Computed values

Calculations on Cl on O's site in amorphous In-Ga-Zn oxide (In:Ga:Zn = 2:2:1) with HSE06 (relaxed in HSE06) (remark: a learned potential made the glass; not checked against measurements; some of its traps are shallow in r2SCAN, and may ionise in a larger cell) yield a standard deviation of the (+1/-1) charge transition level over sites of 0.25 eV. Calculations on H interstitial in amorphous In-Zn-O (In:Zn = 1:5) with HISS (remark: a learned potential made the glass; not checked against measurements; some of its traps are shallow in r2SCAN, and may ionise in a larger cell) yield a standard deviation of the (+1/-1) charge transition level over sites of 0.22 eV and a spread (1σ) of the +1/-1 defect transition level over sites, once any downhill hop has occurred in each charge state of 0.26 eV.